r²SCAN on r²SCAN+rVV10 geometries gives reacted F2 (split into 2 × F (on In)) on clean bixbyite In<sub>2</sub>O<sub>3</sub>(111) surface (adsorbed at an areal density of 0.56/nm²) (remark: other products may be lower) a shift of the vacuum level by the adsorbate (relative to the adsorbate-free surface) of 0.30 eV.
r²SCAN+rVV10 predicts that the band of the antisymmetric N-C stretch of CH3 bonded to N (mixed with the rock of CH3 bonded to N; one mode per cell) at the reacting site before the step O-H* + O-Hf(C5H5)(NMe2)2* → (O)2Hf(C5H5)(NMe2)* + HNMe2 (earlier: HfCp(NMe2)3 binds at O-H and loses NMe2 as HNMe2) on a-SiO<sub>2</sub> terminated by OH at an areal density of 4.1 nm⁻² (1.5 nm² surface cell) (remark: one small patch, and a learned potential made the glass) has a share of the named motion in the band of 70 %.
r²SCAN+rVV10 gives MgCp2 adsorbed on hydroxylated rutile SnO2(110), with 4.7 terminal OH and 4.7 bridging OH per nm² (coverage 0.78 per nm², intact) (remark: partly dissociated, with a bond stretched by over 18%; the gap nearly closes, so it's sensitive to the cell and method) a nonlocal dispersion term of the adsorption energy of -0.50 eV.
r²SCAN+rVV10 with HSE06 band edges predicts that vanadium substituting for Sb in orthorhombic antimony triselenide (Wyckoff 4c, CN = 5 (Se), d<sub>avg</sub> = 2.84 Å) (remark: a charge may not be stable; a further charge may be stable; this method missed its lab check) has a highest stable charge of 2 e.
r²SCAN-D4//ωB97X-D3(BJ) gives gaseous TeMePh (name: methyl(phenyl)tellurium) (remark: not checked against measurements) a vertical ionization energy of 7.30 eV and an adiabatic ionization energy of 7.28 eV.
harmonic transition-state theory on rev-vdW-DF2 predicts that the HfSi(210) surface reaction SiClF<sub>2</sub>* → SiF<sub>2</sub>* + Cl* (Si-terminated slab, cell edges b < c < a) (remark: this method missed its lab check on barriers) has a log10 of the forward rate constant in s⁻¹ (200 °C) of 12.1, a log10 of the forward rate constant in s⁻¹ (300 °C) of 12.2, a log10 of the forward rate constant in s⁻¹ (400 °C) of 12.3 and a log10 of the backward rate constant in s⁻¹ (300 °C, per site at unit coverages) of 11.3.
TASK gives interstitially incorporated C close to where the SiO<sub>2</sub> film meets the 4H-SiC(1-100) substrate (1.2 Å into amorphous SiO<sub>2</sub> from interface 2, bonded to 1 C + 3 Si at charge +2 and to 4 Si at charge -2) (remark: one site in one model; shallow levels aren't counted; includes a wider rearrangement of the stack; the defect moves or rebonds away from this site) a stable charge with the Fermi level at the VBM of 4H-SiC of 1 e and a stable charge with the Fermi level at the CBM of 4H-SiC of -2 e.
HSE06 on r²SCAN geometries gives interstitial N at the Frank partial of vacancy type in silicon [Fd-3m, no. 227] (Burgers vector 1/3⟨111⟩, line along ⟨110⟩, fault plane (111), core structure: 5/7 ring, with every atom fourfold, one defect per 15.4 Å of line) (remark: the same calculation in r2SCAN missed its lab check) a binding energy to the dislocation (positive if they attract, Fermi level 0.17 eV above the valence band) of 2.37 eV and a binding energy to the dislocation (positive if they attract, Fermi level 0.92 eV above the valence band) of 2.56 eV.